Calculated properties

## yttrium gallium silicide Y₅GaSi₂ (space group I4/mcm)
DFT (r2SCAN) results
elastic shear modulus: 41.9 GPa
modulus of elasticity: 103 GPa
negative ratio of transverse to axial strain: 0.23
density: 4.75 g/cm^3
bulk modulus: 63.7 GPa
A_U: 0.41

## C12H12N4O4Zn (space group P-1)
r2SCAN+rVV10 results
elastic shear modulus: 4.2 GPa
modulus of elasticity: 11.3 GPa
negative ratio of transverse to axial strain: 0.36
density: 1.74 g/cm^3
bulk modulus: 12.2 GPa
A_U: 4.2

## Cu2Fe3Nb(PO4)6 (space group P1)
r2SCAN+U results
elastic shear modulus: 46.0 GPa
modulus of elasticity: 123 GPa
negative ratio of transverse to axial strain: 0.33
density: 3.62 g/cm^3
bulk modulus: 119 GPa
A_U: 0.75

## yttrium molybdenum oxide Y₅Mo₂O₁₂ (space group C2/m)
r2SCAN+U results
elastic shear modulus: 78.0 GPa
modulus of elasticity: 203 GPa
negative ratio of transverse to axial strain: 0.30
density: 5.49 g/cm^3
bulk modulus: 171 GPa
A_U: 0.34

## bismuth titanium oxide Bi₄Ti₃O₁₂ (space group Aea2)
DFT (r2SCAN) results
elastic shear modulus: 39.0 GPa
modulus of elasticity: 100 GPa
negative ratio of transverse to axial strain: 0.28
density: 7.80 g/cm^3
bulk modulus: 75.8 GPa
A_U: 2.1
experimental value: density 7.85 g/cm³ (orthorhombic)

## intermetallic TaPdPt₆ (space group P4/mmm)
DFT (r2SCAN) results
elastic shear modulus: 95.4 GPa
modulus of elasticity: 256 GPa
negative ratio of transverse to axial strain: 0.34
density: 19.7 g/cm^3
bulk modulus: 264 GPa
A_U: 0.44

## Hf4RhIr2 (space group R-3m)
DFT (r2SCAN) results
elastic shear modulus: 62.5 GPa
modulus of elasticity: 168 GPa
negative ratio of transverse to axial strain: 0.34
density: 14.9 g/cm^3
bulk modulus: 180 GPa
A_U: 0.08

## Y2Mg2Cu (space group Ibam)
DFT (r2SCAN) results
elastic shear modulus: 19.6 GPa
modulus of elasticity: 51.8 GPa
negative ratio of transverse to axial strain: 0.32
density: 3.98 g/cm^3
bulk modulus: 46.9 GPa
A_U: 1.1

## CuMg₂TeO₆ (space group P1)
DFT (r2SCAN) results
elastic shear modulus: 65.3 GPa
modulus of elasticity: 170 GPa
negative ratio of transverse to axial strain: 0.30
density: 5.21 g/cm^3
bulk modulus: 130 GPa
A_U: 0.99

## C₅H₁₀Cl₂CuN₄ (space group P1̄)
r2SCAN+rVV10 results
elastic shear modulus: 6.1 GPa
modulus of elasticity: 16.0 GPa
negative ratio of transverse to axial strain: 0.30
density: 1.84 g/cm^3
bulk modulus: 13.0 GPa
A_U: 1.5

## Mo2PdPt3 (space group Pmm2)
DFT (r2SCAN) results
elastic shear modulus: 135 GPa
modulus of elasticity: 350 GPa
negative ratio of transverse to axial strain: 0.29
density: 16.3 g/cm^3
bulk modulus: 282 GPa
A_U: 0.54

## Y₂MoO₄(SeO₃)₂ (space group P1̄)
DFT (r2SCAN) results
elastic shear modulus: 43.8 GPa
modulus of elasticity: 111 GPa
negative ratio of transverse to axial strain: 0.27
density: 4.86 g/cm^3
bulk modulus: 80.5 GPa
A_U: 0.61

## mercury tin selenide HgSnSe (space group Cmcm)
r2SCAN+rVV10 results
elastic shear modulus: 11.9 GPa
modulus of elasticity: 31.1 GPa
negative ratio of transverse to axial strain: 0.31
density: 8.09 g/cm^3
bulk modulus: 24.6 GPa
A_U: 3.7

## Y6C2AsS3 (space group C2/m)
DFT (r2SCAN) results
elastic shear modulus: 70.9 GPa
modulus of elasticity: 172 GPa
negative ratio of transverse to axial strain: 0.21
density: 4.94 g/cm^3
bulk modulus: 99.2 GPa
A_U: 0.20

## hafnium titanium cobalt arsenide Hf₃Ti₃CoAs₂ (space group P6̄2m)
DFT (r2SCAN) results
elastic shear modulus: 85.6 GPa
modulus of elasticity: 216 GPa
negative ratio of transverse to axial strain: 0.26
density: 9.66 g/cm^3
bulk modulus: 151 GPa
A_U: 0.40

## strontium chromium tantalum oxide Sr₄CrTa₃O₁₂ (space group Im3̄m)
r2SCAN+U results
elastic shear modulus: 98.7 GPa
modulus of elasticity: 252 GPa
negative ratio of transverse to axial strain: 0.28
density: 7.41 g/cm^3
bulk modulus: 190 GPa
A_U: 0.28

## Sc3Ru2Sn (space group P4/mmm)
DFT (r2SCAN) results
elastic shear modulus: 55.7 GPa
modulus of elasticity: 145 GPa
negative ratio of transverse to axial strain: 0.30
density: 6.93 g/cm^3
bulk modulus: 119 GPa
A_U: 0.22

## intermetallic TiIr₇ (space group Fm3̄m)
DFT (r2SCAN) results
elastic shear modulus: 225 GPa
modulus of elasticity: 555 GPa
negative ratio of transverse to axial strain: 0.23
density: 20.3 g/cm^3
bulk modulus: 348 GPa
A_U: 0.29

## barium indium oxide Ba₆In₂O (space group Fm3̄m)
DFT (r2SCAN) results
elastic shear modulus: 11.0 GPa
modulus of elasticity: 28.1 GPa
negative ratio of transverse to axial strain: 0.28
density: 5.01 g/cm^3
bulk modulus: 21.4 GPa
A_U: 0.22

## nickel cobalt selenide NiCoSe₄ (space group P2/m)
r2SCAN+rVV10 results
elastic shear modulus: 26.5 GPa
modulus of elasticity: 69.9 GPa
negative ratio of transverse to axial strain: 0.32
density: 6.72 g/cm^3
bulk modulus: 55.1 GPa
A_U: 2.5

## BaAg2RuF8 (space group P2/m)
DFT (r2SCAN) results
elastic shear modulus: 13.2 GPa
modulus of elasticity: 35.9 GPa
negative ratio of transverse to axial strain: 0.36
density: 5.33 g/cm^3
bulk modulus: 34.7 GPa
A_U: 2.2

## hafnium titanium silicide HfTiSi (space group P6̄2m)
DFT (r2SCAN) results
elastic shear modulus: 97.0 GPa
modulus of elasticity: 240 GPa
negative ratio of transverse to axial strain: 0.24
density: 8.23 g/cm^3
bulk modulus: 150 GPa
A_U: 0.44

## samarium ruthenium germanide SmRu₂Ge₂ (space group I4/mmm)
DFT (r2SCAN) results
elastic shear modulus: 69.1 GPa
modulus of elasticity: 178 GPa
negative ratio of transverse to axial strain: 0.29
density: 9.20 g/cm^3
bulk modulus: 141 GPa
A_U: 0.14

## Ag(O₂)F (space group Cmcm)
r2SCAN+rVV10 results
elastic shear modulus: 8.7 GPa
modulus of elasticity: 22.4 GPa
negative ratio of transverse to axial strain: 0.28
density: 5.09 g/cm^3
bulk modulus: 15.2 GPa
A_U: 5.3

## CaMnSe2 (space group R-3m)
DFT (r2SCAN) results
elastic shear modulus: 34.1 GPa
modulus of elasticity: 86.1 GPa
negative ratio of transverse to axial strain: 0.26
density: 4.56 g/cm^3
bulk modulus: 60.6 GPa
A_U: 0.02

## nickel tin phosphide Ni₁₀SnP₃ (space group P3̄m1)
DFT (r2SCAN) results
elastic shear modulus: 59.4 GPa
modulus of elasticity: 163 GPa
negative ratio of transverse to axial strain: 0.37
density: 8.33 g/cm^3
bulk modulus: 206 GPa
A_U: 0.15

## Sn₂SF₂ (space group C2/m)
r2SCAN+rVV10 results
elastic shear modulus: 14.9 GPa
modulus of elasticity: 36.9 GPa
negative ratio of transverse to axial strain: 0.24
density: 5.07 g/cm^3
bulk modulus: 22.2 GPa
A_U: 0.58

## PtCu7 (space group Fm-3m)
DFT (r2SCAN) results
elastic shear modulus: 66.6 GPa
modulus of elasticity: 178 GPa
negative ratio of transverse to axial strain: 0.33
density: 11 g/cm^3
bulk modulus: 178 GPa
A_U: 1.4

## niobium rhodium sulfide NbRhS₄ (space group Pmn2₁)
r2SCAN+rVV10 results
elastic shear modulus: 23.5 GPa
modulus of elasticity: 60.3 GPa
negative ratio of transverse to axial strain: 0.28
density: 4.67 g/cm^3
bulk modulus: 35.0 GPa
A_U: 8.1

## antifluorite Rb₂S (space group Fm3̄m)
r2SCAN+rVV10 results
elastic shear modulus: 7.5 GPa
modulus of elasticity: 19.9 GPa
negative ratio of transverse to axial strain: 0.32
density: 2.95 g/cm^3
bulk modulus: 18.7 GPa
A_U: 0.06
experimental value: density 2.99 g/cm³ (fluorite, X-ray)

## scandium cobalt silver carbide Sc₂CoAgC (space group P4/mmm)
DFT (r2SCAN) results
elastic shear modulus: 70.4 GPa
modulus of elasticity: 178 GPa
negative ratio of transverse to axial strain: 0.26
density: 5.80 g/cm^3
bulk modulus: 123 GPa
A_U: 0.82

## La₄GeP₂ (space group Cmcm)
r2SCAN+rVV10 results
elastic shear modulus: 28.5 GPa
modulus of elasticity: 73.7 GPa
negative ratio of transverse to axial strain: 0.29
density: 5.47 g/cm^3
bulk modulus: 59.5 GPa
A_U: 0.61